DFT results

r2SCAN+rVV10 predicts that one N2 molecule on free-standing monolayer 1H-MoS2 with one S vacancy in the upper face (in its physisorption well on the upper side) has a N-N bond length in the molecule of 1.099 Å, a largest sheet-atom displacement of 0.00 Å and a total magnetic moment of 0.00 μ_B.